CH3C(CH)CH3* → CH3C(C)CH3* + H* on Ru(10-11) by r²SCAN+rVV10//rev-vdW-DF2 (remark: not checked against measurements) => ΔE_rxn (species adsorbed separately) -0.62 eV
the reaction CH3OH* + Br* → CH3O* + HBr* on Mo(111) by rev-vdW-DF2 (remark: not checked against measurements) => ΔE_rxn (species adsorbed separately) 1.38 eV
α-cristobalite SiO2(101) surface with 4.9 single silanols/nm², etch step (*O)3Hf(OH) + HF(g) + H2O(g) → (*O)3HfF + H2O(g) + H2O(g) (HF replacing OH, with H2O as the proton's relay; Hf in place of the reacting Si atom), 1.63 nm² cell by RPBE//r²SCAN+rVV10 (remark: not checked against measurements) => ΔE (separated reactants → separated products) -0.66 eV, energy of the adsorbed products relative to the separated reactants -1.25 eV, total desorption energy of the two gaseous products 0.59 eV
amorphous Si3N4 with 4.3 NH2 and 4.3 NH per nm², reaction [C2H3O2]* + WF6 → F* + [C2H3O2]WF5 at a full inhibitor layer of acetic acid (bound by AcOH + NH2* → C2H3O2* + NH3; 4.3 per nm²), 1.16 nm² cell by r²SCAN+rVV10 (remark: not checked against measurements; its edge-sharing tetrahedra may be unusually reactive; one patch of a glass that a learned potential made; the slab has a lower form) => ΔE_rxn (separated reactants → separated products) 0.00 eV